First-principles data

We ran transition-state theory on optB88-vdW//r2SCAN+rVV10 (no better than guessing on published processes) on the initial uptake of bis(diethylamino)silane after the inhibitor aniline (100 Pa; a layer with a one-molecule gap in each cell wherever it stays) on Ru(0001) (clean) vs. a-SiO<sub>2</sub> (4.1 OH nm⁻²) (precursor at 10 Pa) (remark: r2SCAN+rVV10 missed its lab check on sticking probabilities; first steps on ideal surfaces, not a film's selectivity; one patch of a glass that a learned potential made; the reference surface relaxed to a lower form; the slab has a lower form; this approach missed its lab check on selectivity; uptake on Ru(0001) is rough) and found that its log10 of the relative uptake rate on Ru(0001) versus SiO<sub>2</sub> at 150 °C is 0.0, its log10 of the relative uptake rate on Ru(0001) versus SiO<sub>2</sub> at 250 °C is 0.0 and its log10 of the relative uptake rate on Ru(0001) versus SiO<sub>2</sub> at 350 °C is 0.3.